Formula	Symmetry	System	Method	Remark	Result
InSc$_{2}$N$_{3}$	Cmcm	-	DFT-HSE06	-	unit cell dimension a 4.549 Å; unit cell dimension b 13.62 Å; lattice constant c 4.540 Å; theoretical density 5.827 g/cm3; mean nearest-neighbour distance 2.225 Å; shortest interatomic distance d$_{min}$ 2.188 Å
Sn4Ge6S2Te7Se	Pm	-	optB86b-vdW	-	average volume per atom 27 Å³ per atom
Y$_{4}$S$_{3}$O$_{4}$	Amm2	-	DFT-r2SCAN	-	hole conductivity effective mass (directional harmonic mean) 0.898 m0
TlLi$_{2}$AsI$_{6}$	R$\bar{3}$	-	PET-MAD-S 1.6 (machine-learned potential)	-	arithmetic mean of the Voigt and Reuss shear moduli 10.10 GPa; Hill Young's modulus E$_{H}$ 24.14 GPa; elastic stiffness constant C$_{11}$ 28.98 GPa; elastic stiffness constant C$_{12}$ 7.68 GPa; elastic stiffness constant C$_{13}$ 4.36 GPa; elastic stiffness constant C$_{33}$ 28.12 GPa
BiAsSe3	-	sheet	HISS+SOC	doubtful	VBM depth below vacuum 6.2 eV
In$_{3}$Ag	P$\bar{6}$m2	-	PBEsol+D3(BJ)	-	density of electronic states g(E) within roughly 0.2 eV on either side of the Fermi level 0.439 states/eV per atom; mean magnitude of the group velocity on the Fermi surface 10.21 10⁵ m/s
ordered Sn$_{0.5}$Si$_{0.125}$Ge$_{0.375}$	Pmm2	neutral $\mathrm{V_{Ge}}$ (next to 2 Ge and 2 Sn), 32-atom cell, from the pure elements	DFT-r2SCAN	-	formation enthalpy 1.1 eV
AgPt$_{3}$	R$\bar{3}$m	(11$\bar{2}$0) slab, 5.5 Å film	v2-sregTM	-	calculated bandgap energy 0.0 eV
TiHf$_{2}$SiC$_{4}$	P3m1	(11$\bar{2}$0) slab, 6.8 Å film	DFT-r2SCAN	-	calculated bandgap energy 0.9 eV
RuAl8	-	(100) film, about 13 Å thick ({110} on the underlying cubic axes), with Co for the outermost Al	DFT-HSE06	-	calculated bandgap energy 0.0 eV
Ir2CoZn	-	(100) film, about 9 Å thick	DFT-PBEsol	doubtful	net magnetization 0.2 μ_B/atom
Rh4Co4Hg4AlGa3	P-43m	-	SOGGA	doubtful: it includes the strain energy of another functional's geometry	ΔE$_{f}$ -0.1 eV/atom